Computed values

YZnSn2 [P4/nmm] by OFR2 -> DOS within ~0.2 eV of E_F 0.403 states/eV per atom
Hf4ZrS9Se [P3m1] by r²SCAN+D3(BJ) -> lattice constant a 3.650 angstrom, cell parameter along the c axis 29.52 angstrom
WMo3S4Se4 [Imm2, No. 44], As_S (next to 2 Mo and 1 W), 12.5% As by HLE16 (remark: doubtful: the moment doesn't fit the electron count, so bands are partly filled on this k-mesh) -> calculated width of the largest electronic gap close to E_F 0.659 eV, calculated HOMO-LUMO gap 0.000 eV
Ir3CoSi2 [Pmc21, No. 26], neutral Co_Ir (next to 8 Ir and 5 Si), 24-atom cell, from the pure elements by LDA (remark: doubtful: it includes the strain energy of another functional's geometry) -> defect formation energy 0.19 eV